Calculated properties

We ran rev-vdW-DF2 on Mo2WSe6 [C2/m] and found that its E_form is -0.42 eV/atom.

We ran SCAN on Zr3MoRu2Si3 [Amm2] and found that its computed bandgap is 0.00 eV.

We ran vdW-DF3-opt2 on Ti3VSiC2 [Cmcm, orthorhombic] (on the lattice of HfTi3SiC2) and found that its density of electronic states g(E) within roughly 0.4 eV on either side of the Fermi level is 0.538 states/eV per atom.

We ran r²SCAN+D3(BJ) on Cd3Be2STe4 [Cm, monoclinic] (+4.5% shear strain between [010] and [100]) and found that its average electron effective mass is 0.17 mₑ.

When Cs2SiH6 [Fm-3m, cubic] (+2% uniaxial strain along [001], other dimensions held) is calculated with HSE06 (remark: doubtful), the harmonic average of the effective mass of holes over crystal directions is 1.934 mₑ.

We ran LDA (VWN) on CrSeS [P3m1, trigonal] (on the lattice of VSeS) and found that its density of electronic states g(E) within roughly 0.2 eV on either side of the Fermi level is 0.871 states/eV per atom, its average Fermi velocity is 2.144 10⁵ m/s, its spin polarization near EF is 71.13 % and its highest spin moment of any atom is 2.080 μ_B.

When Cd3HgS4 [Amm2, orthorhombic] (+1.5% biaxial strain in the (010) plane, other dimensions held) is calculated with PBEsol, the harmonic average of the effective mass of holes over crystal directions is 0.245 mₑ, the optical transition energy (median) is 4.510 eV, the energy relative to the unstrained structure is 4.234 meV atom⁻¹ and the mean biaxial stress (tension positive) is 1.892 GPa.

We ran SevenNet-0 (machine-learned potential) on Pd3In4 [C2/m, monoclinic] and found that its cell volume per atom is 21.1 A^3/atom.

We ran LDA on Pb4Sn3S7 [Imm2, orthorhombic] and found that its E_form is -0.56 eV/atom.

We ran r2SCAN on Ba3ZnP2O [P4/mmm, tetragonal] and found that its average electron effective mass is 0.49 mₑ.

We ran PBEsol on Na2BaBe2F8 [R-3m] (remark: doubtful) and found that its harmonic average of the effective mass of holes over crystal directions is 4.020 mₑ.

When V3GeN [Cmcm, orthorhombic] (+3.6% biaxial strain in the (001) plane, other dimensions held) is calculated with PBEsol, the density of electronic states g(E) within roughly 0.2 eV on either side of the Fermi level is 0.825 states/eV per atom, the energy relative to the unstrained structure is 36.58 meV atom⁻¹ and the mean biaxial stress (tension positive) is 13.12 GPa.

We ran HSE06 on Sr2TiBiSe6 [R-3, rhombohedral] and found that its density of electronic states g(E) within roughly 0.2 eV on either side of the Fermi level is 0.486 states/eV per atom.

We ran PBEsol on LaScSi [I4/mmm, tetragonal] and found that its cell volume per atom is 24.3 A^3/atom.

We ran r2SCAN on Ag2CdSiS2Se2 [C2, monoclinic] (+1.6% uniaxial strain along [010], other dimensions held) and found that its average electron effective mass is 0.17 mₑ.

We ran TASK on LuTaO4 (lutetium orthotantalate) [Cmc21, orthorhombic] (+3% uniaxial strain along [001], other dimensions held) and found that its harmonic average of the effective mass of holes over crystal directions is 2.032 mₑ.

When Ba5YO6 [C2/m, monoclinic] is calculated with LDA, the density of electronic states g(E) within roughly 0.4 eV on either side of the Fermi level is 0.178 states/eV per atom.

When Mo2STe3 [P3m1] (+3% biaxial strain in the (0001) plane) is calculated with rev-vdW-DF2, the cell volume per atom is 24.5 A^3/atom.

When Ni3Pt5Si4 [I-42m, tetragonal] (I-42m order with 75% unlike pairs) is calculated with PET-OMat-S (machine-learned potential), the E_form is -0.62 eV/atom.

We ran PBEsol on La2SbTe [Fd-3m, cubic] and found that its cell volume per atom is 33.2 A^3/atom.

When Ga3AlSe2S2 [P3m1, trigonal] is calculated with SevenNet-l3i5+D3(BJ) (machine-learned potential), the K0 is 33 GPa.

We ran r²SCAN+rVV10 on MoMnAs [P42/mmc, tetragonal] and found that its density of electronic states g(E) within roughly 0.4 eV on either side of the Fermi level is 0.417 states/eV per atom and its total energy with respect to the F-43m-ordered phase is 206.7 meV atom⁻¹.

When RbKLiSb [P-6m2, hexagonal] is calculated with PBEsol, the E_form is -0.44 eV/atom.

We ran r2SCAN on Nb3MoSi2 [Fmm2, orthorhombic] and found that its E_form is -0.54 eV/atom.

When Y2MnS4 [Fd-3m, cubic] (+3% uniaxial strain along [001]) is calculated with PET-OMat-S (machine-learned potential), the cell volume per atom is 24.6 A^3/atom.

We ran SevenNet-0 (machine-learned potential) on MgHg4S2Se3 [R3m, rhombohedral] (-0.75% biaxial strain in the (0001) plane) and found that its energy relative to the unstrained structure is 0.695 meV atom⁻¹ and its mean biaxial stress (tension positive) is -0.526 GPa.

When CoCu3 [Cmcm, orthorhombic] (spins up-up-down-down) is calculated with r2SCAN, the density of electronic states g(E) within roughly 0.4 eV on either side of the Fermi level is 0.541 states/eV per atom and the highest spin moment of any atom is 1.795 μ_B.

We ran SOGGA on HfNbCGe [P-3m1, trigonal] and found that its E_form is -0.79 eV/atom.

When Fe4CoRh [F-43m] is calculated with PBEsol+SOC, the density of electronic states g(E) within roughly 0.2 eV on either side of the Fermi level is 1.377 states/eV per atom, the highest spin moment of any atom is 2.152 μ_B and the magnitude of the largest atomic orbital magnetic moment is 0.128 μ_B.

We ran mBEEF on BaSrMgGa2P4 [Cm, monoclinic] (remark: doubtful: it includes the strain energy of another functional's geometry) and found that its E_form is -0.81 eV/atom.

When Ca2PtCuAl4 [Amm2] is calculated with PBEsol, the cell volume per atom is 19.0 A^3/atom.

When Ca5PdAu4 [P4/mmm, tetragonal] is calculated with HISS (remark: doubtful: the k-mesh, or the interpolation on it, may be too coarse), the density of electronic states g(E) within roughly 0.2 eV on either side of the Fermi level is 0.439 states/eV per atom.